DFT results

With B2GP-PLYP-D3(BJ)//ωB97X-D3(BJ), we obtain for the gas-phase electron-impact dissociative ionization GeCl + e⁻ → Cl⁺ + Ge + 2e⁻ (remark: not checked against measurements; an atom's spin-orbit lowering may be too small) a minimum energy thermochemically required for the reaction at 0 K of 16.92 eV. Calculations on cyclo-CCCCCH(O)CH adsorbed on Mo(110) with rev-vdW-DF2 yield a shortest adsorbate-to-substrate O–Mo bond distance of 2.17 Å, a shortest adsorbate-to-substrate C–Mo bond distance of 2.13 Å, a r(O–C) within the adsorbate of 1.47 Å, a d_max(C-H) within the adsorbate of 1.11 Å and a longest C-C bond length in the adsorbate of 1.54 Å. With HSE06, we obtain for In2PdCa (space group Cmcm) (r2SCAN-optimized geometry with lattice parameters a < c < b) a product of bulk resistivity and electron mean free path for current along a, with constant mean free path of 15.8 ×10⁻¹⁶ Ω m², a ρ₀λ product along b (constant mean free path approximation) of 20.5 ×10⁻¹⁶ Ω m², a ρλ along the c axis at constant λ of 13.1 ×10⁻¹⁶ Ω m² and a ρ_0λ from the directionally averaged conductivity in the constant-mean-free-path approximation of 15.9 ×10⁻¹⁶ Ω m². Calculations on a Cl atom (in ClF, which has no bond to the surface; bonded to F) of reacted ClF3 (split into ClF2 (on Hf) and F (on Hf)) on OH-terminated m-HfO2(-111) (terminal OH: 2.3 nm⁻², bridging OH: 2.3 nm⁻²) (adsorption density 0.76 nm⁻²) with PBEsol ΔSCF on r2SCAN+rVV10 geometries (remark: its lab check passed, but had no case like this; other products may be lower; less sure, as electrons probably drifted into a level that the hole pulls down) yield a Cl 2p3/2 binding energy (referenced to the vacuum level of the adsorbate-free surface, calibrated to one measured line) of 205.55 eV. With rev-vdW-DF2, we obtain for *CH3NH → *CH3N + *H over Cu(111) (remark: this method missed its lab check) an energy barrier for the surface reaction from the adsorbed initial state of 1.30 eV. Calculations on wurtzite Al0.75Sc0.25N with Zn on 6.25% of the cation sites and compensating vacancies on 2.08% of the N sites (stress-free, one quasi-random Al33Sc12Zn3N47 cell, uniform polarization reversal through the layered hexagonal structure) with LDA (remark: the same calculation in r2SCAN+rVV10 missed its lab check; real films switch at far lower fields) yield a forward-switching intrinsic E_c, from the steepest gradient of the energy–polarization path of 12.9 MV/cm and an intrinsic switching field from the maximum slope of the energy path, backward of 12.2 MV/cm. With optB88-vdW//rev-vdW-DF2, we obtain for a layer of adsorbed (CH3)3CN on silicon-terminated TaSi2 (10-12) (slab area 1.53 × 10⁻¹⁴ cm² per cell) (remark: not checked against measurements) an E_f/adsorbate (mean) at 0.7 per nm², gas references CH4, NH3 and H2 of 1.44 eV, an E_f/adsorbate (mean) at 1.3 per nm², gas references CH4, NH3 and H2 of 1.46 eV, an E_f/adsorbate (mean) at 2.0 per nm², gas references CH4, NH3 and H2 of 1.51 eV, an E_f/adsorbate (mean) at 2.6 per nm², gas references CH4, NH3 and H2 of 1.57 eV, an E_f/adsorbate (mean) at 3.3 per nm², gas references CH4, NH3 and H2 of 1.79 eV and an E_f/adsorbate (mean) at 3.9 per nm², gas references CH4, NH3 and H2 of 2.05 eV. With PBE0-D3(BJ)//ωB97X-D3(BJ), we obtain for the gas-phase dissociative electron attachment e⁻ + InMe2(NEt2) → InMe(NEt2) + CH3⁻ (remark: not checked against measurements) a minimum energy thermochemically required for the reaction at 0 K of 2.68 eV. Calculations on a P dopant on a Zn site (PZn) in cubic zinc telluride with r2SCAN+rVV10 (remark: this charge state isn't settled) yield a P–Te nearest-neighbour bond length for charge -1 of 2.62 Å and an off-center distance of the P dopant, charge state -1 of 1.48 Å. Calculations on the gas-phase reaction PCl2(SMe) → PCl2 + SMe with r2SCAN-D4//PBE0-D3(BJ) (remark: not checked against measurements) yield a BDE at 298 K of 247.6 kJ mol⁻¹. Calculations on the wet-etch step in which aqueous HF2⁻ breaks the Si(OH)-Si dimer backbond of the H-capped Si9 cage cut from Si(100) (microsolvated by 3 extra waters, 1 mol/L etchant, associative route) with ωB97M-V/C-PCM//B3LYP-D4 (remark: this method missed its lab check) yield a ΔG_RC relative to isolated reactants (T = 25 °C) of 21.6 kJ mol⁻¹, a free energy of TS1 with respect to the isolated reactants at 25 °C (Si–F formation with 2 H transfers) of 48.3 kJ mol⁻¹, a free energy of intermediate 1 (adduct) at 25 °C with respect to the separated reactants of 33.1 kJ mol⁻¹, a ΔG‡ of TS2 (Si–Si scission, 25 °C) measured from the separated reactants of 56.3 kJ mol⁻¹, a ΔG(IM2) relative to isolated reactants (bond cleaved, new group on central atom, T = 25 °C) of 47.6 kJ mol⁻¹ and a Gibbs free energy of TS3 (3 H transfers) relative to the separated reactants at 25 °C of 57.0 kJ mol⁻¹. Calculations on Al on La's site in hexagonal La2O3 (space group P-3m1) (charge -1, spin 1/2, about Cs symmetry, nucleus: La with 7 O at 2.35 to 2.70 Å, 6.81 Å from the atom with the most spin) with r2SCAN on HSE06 geometries (remark: the cell is far too small for this state) yield a spin density integrated over the atom's Voronoi cell of 0.004 electrons. Calculations on a two-atom system of uncharged Na and Nb in free space (lowest-energy state found, μ > 0 for Nb(δ+) polarity) with scalar-relativistic r2SCAN yield a dipole moment at a separation of 1.1 Å of -0.61 D, a dipole moment at a separation of 1.2 Å of -0.35 D, a dipole moment at a separation of 1.3 Å of -0.18 D, a dipole moment at a separation of 1.4 Å of -0.07 D, a dipole moment at a separation of 1.5 Å of -0.01 D and a dipole moment at a separation of 1.6 Å of 0.01 D. Calculations on N-substituted o-HfO2 (Pca2₁, polar) with N on 3.12% of anion sites and compensating vacancies on 1.56% of O sites ((111) epilayer, biaxial strain ε_∥ = 0%, cell contents Hf32O61N2) with LDA (remark: not checked against measurements) yield a cell length a of 5.189 Å, a cell length b of 4.979 Å and a c lattice parameter of 5.014 Å. With harmonic transition-state theory on rev-vdW-DF2, we obtain for the reaction Rh(CH3C(O)CHC(CH2)O)(acac)2* → Rh(acac)2* + CH3C(O)CHC(CH2)O* on Rh(211) (acac: acetylacetonate) (remark: this method missed its lab check on barriers) a log10(k_f/s⁻¹) at 200 °C of 6.5, a log10(k_f/s⁻¹) at 300 °C of 8.0, a log10(k_f/s⁻¹) at 400 °C of 9.0 and a log10 of the site-normalized backward rate constant in s⁻¹ at unit coverages, 300 °C of -0.4. With HSE06-D3(BJ)//r2SCAN+rVV10 with a CCSD(T) cluster correction, we obtain for the reaction SiH4(g) → SiH3* + H* (dissociative adsorption) at two bonded surface atoms (bare Si and bare Si) on Si(110) surface with all other surface sites capped by H (slab model with a 1.25 nm² lateral cell) (remark: not checked against measurements) a pre-reaction adsorption energy, negative when bound of -0.32 eV and a product energy referenced to the separated reactants of -2.35 eV. Calculations on a N dopant on an O site (NO) in alpha-alumina (space group R-3c) (charge state -1, free-carrier scattering neglected, defect concentration 1 × 10²⁰ cm⁻³, directionally averaged) with HSE06 (partly with r2SCAN force constants) + T-matrix and Boltzmann transport (remark: the same calculation in r2SCAN missed its lab check on dopants that give free carriers; the defect's scattering is probably a little low) yield a thermal conductivity (lattice part, 200 K) of 68.8 W/mK, a thermal conductivity (lattice part, 400 K) of 25.0 W/mK and a thermal conductivity (lattice part, 600 K) of 15.9 W/mK. Calculations on homolytic cleavage of the S–O bond in gaseous SO with B2GP-PLYP-D3(BJ)//ωB97X-D3(BJ) (remark: not checked against measurements) yield an energy required to break the bond at T = 0 K of 5.28 eV. Calculations on the gas-phase dissociative ionization e⁻ + GaMe(NH2)2 → Ga(NH2)2 + CH3⁺ + 2 e⁻ with B2GP-PLYP-D3(BJ)//ωB97X-D3(BJ) (remark: not checked against measurements) yield a minimum energy thermochemically required for the reaction at 0 K of 13.09 eV. Calculations on a Hf atom (in C7H11HfO2; bonded to 2 O and 5 C, and to O of the surface) of the adsorbed product of the step O-Hf(MeCp)2(OMe)* + H2O → O-Hf(MeCp)(OH)(OMe)* + MeCpH (earlier: Hf(MeCp)2Me(OMe) binds at O-H and loses Me as CH4) on α-cristobalite SiO2(101) with 4.9 single silanols per nm² (coverage 0.61 per nm²) with HSE06 ΔSCF on r2SCAN+rVV10 geometries (remark: not checked against measurements; the product may have lower forms; less sure for a transition metal in a compound) yield a core-level Hf 4f7/2 binding-energy shift (relative to Hf bonded to O and 11 C in gaseous Hf(MeCp)2Me(OMe)) of 1.41 eV. With optB88-vdW//r2SCAN+rVV10, we obtain for MoCl5 adsorbed on a full inhibitor layer of pyridine (bound by pyridine → C5H4N* + H*; 3.8 per nm²) on bare TiSi2(001) in the C54 phase (1.57 nm² of surface per supercell) (remark: not checked against measurements; the slab has a lower form) a molecular E_ads, negative for exothermic adsorption of -2.57 eV. With r2SCAN+rVV10, we obtain for a full inhibitor layer of acetic acid (bound by AcOH + OH* → C2H3O2* + H2O) on amorphous MoO3 with 4.1 OH/nm² (model of the native oxide on Mo) (1.46 nm² periodic slab, molecular surface concentration 4.1 nm⁻²) (remark: one patch of a glass that a learned potential made; the full layer is unfavourable at 200 °C and 100 Pa) a vacuum-aligned highest occupied level of the slab of -6.74 eV and a lowest unoccupied level of the slab relative to vacuum of -4.22 eV. With rev-vdW-DF2, we obtain for MoOCl4 on the bare NiAl(110) surface (molecular adsorption, coverage 1.08 nm⁻²) (remark: the same calculation in r2SCAN+rVV10 missed its lab check; at best metastable, as a reacted form is lower in r2SCAN+rVV10) an adsorbate binding energy E_b (more negative = stronger binding) of -2.88 eV. With ωB97X-D3(BJ), we obtain for gaseous AlMe(OEt)⁻ (singlet, anion of: ethoxo(methyl)aluminium) a q_Hirshfeld(Al) of -0.15 e, a total Hirshfeld charge of the methyl group of -0.39 e and a Hirshfeld fragment charge of the ethoxido ligand of -0.46 e. Calculations on free-standing InSe monolayer with B at the Se site with r2SCAN+rVV10 (remark: not checked against measurements) yield a formation energy when neutral (from α-B and solid Se) of 4.62 eV. Calculations on the F-B pair (F_i–B_C) in 4H-silicon carbide (4H polytype, charge +1, spin 1/2, on the quasi-cubic site of C, about Cs symmetry, nucleus: C with 4 Si at 1.89 to 1.90 Å, 3.05 Å from the atom with the most spin, mean of 2 alike) with PBEsol on HSE06 geometries yield a ¹³C Fermi contact term a of 9.17 MHz, an axial component b of the carbon-13 hyperfine tensor (A∥ = a + 2b) of 5.44 MHz and a spin density integrated over the atom's Voronoi cell of 0.051 electrons. With r2SCAN+rVV10, we obtain for monoclinic (P21/c) Hf0.5Zr0.5O2 with Ga on 6.25% of the cation sites and compensating vacancies on 1.56% of the O sites (clamped to the polar phase's (001) plane at -3% biaxial strain, in its own lowest orientation, one quasi-random Hf15Zr15Ga2O63 cell) an average Bader charge per Ga atom of 2.00 e, an average Bader charge per Hf atom of 2.71 e, an average Bader charge per Zr atom of 2.67 e and an average Bader charge per O atom of -1.34 e. With CCSD(T)//ωB97X-D3(BJ), we obtain for the gas-phase dissociative electron attachment e⁻ + ReS2 → ReS + S⁻ (remark: not checked against measurements; some of this molecule's thresholds have a large triples correction; a ground state's spin is unsure) a minimum energy thermochemically required for the reaction at 0 K of 3.05 eV. Calculations on an In atom (bonded to 6 O; 3.61 Å from the defect) at an O vacancy (charge 0; the missing O was bonded to 2 In and 1 Ga; nearest metals Ga at 1.6 Å, In at 2.2 Å, In at 2.6 Å, Ga at 3.0 Å and In at 3.6 Å) in amorphous indium-gallium oxide (3:1 In:Ga) with r²SCAN (remark: such values missed their lab check, which had only other elements; a learned potential made the glass) yield a C_Q(¹¹⁵In) of -100 MHz and a η (EFG) of 0.76. Calculations on a free-standing 0.7 nm thick (110) film of Ta (space group Im-3m) (3 atomic layers, with 6.5 O atoms/nm² adsorbed in an ordered layer on the top face, 300 K, current along [1-1-1]) with PBEsol on rescaled r2SCAN geometries (remark: not checked against measurements) yield a ballistic conductance per unit width G/W of 8.39 G₀/nm, a specific ballistic conductance G_b/A of 0.934 ×10¹⁵ S/m², a ballistic conductance per unit area normalised by its bulk value of 0.519, a conductivity ratio σ/σ_bulk assuming equal, constant relaxation times of 0.280 and a ballistic conductance relative to the clean film along the same crystal direction of 0.641. Calculations on an In atom (bonded to 5 O and 1 H; to 5 O without the defect; 2.00 Å from the defect) at interstitial H (charge -1; as H on metal; nearest metals In at 1.9 Å, In at 2.0 Å, Ga at 2.8 Å, Ga at 3.0 Å and In at 3.5 Å) in amorphous In-Ga-Zn oxide (In:Ga:Zn = 3:2:1) with LAK on r2SCAN geometries (remark: such values missed their lab check, which had only other elements; a learned potential made the glass; the structure isn't a minimum in HSE06; usually not the lowest form at this charge) yield a C_Q(¹¹⁵In) of -148 MHz. Calculations on an O atom (neighbours Zn at 1.88 Å (which has 3 O), Zn at 2.05 Å (5 O), In at 2.07 Å (4 O); H at 2.26 Å; 2.26 Å from the defect) at an O vacancy holding one H (charge -1; as H on metal; the missing O was bonded to 1 Ga and 2 Zn; nearest metals In at 1.6 Å, In at 1.8 Å, Zn at 1.9 Å, Zn at 3.5 Å and In at 3.6 Å) in amorphous In-Ga-Zn oxide (In:Ga:Zn = 5:1:3) with HSE06 on r2SCAN geometries (remark: such values missed their lab check; a learned potential made the glass; it may ionize in a larger cell; metals trap two of the electrons, and in HSE06 such forms are almost never as stable as charge +1) yield a C_Q(¹⁷O) of 5.03 MHz and a η (EFG) of 0.54.